{"compound": "BrF3 adsorbate on the clean (111) surface of copper", "system": "coverage 1.14 per nm², reacted: split into Br (on Cu) and 3 × F (on Cu), 3 Br-F bonds opened", "method": "r2SCAN+rVV10", "shortest bond from adsorbate Br to surface Cu [Å]": 2.46, "shortest bond from adsorbate F to surface Cu [Å]": 1.99}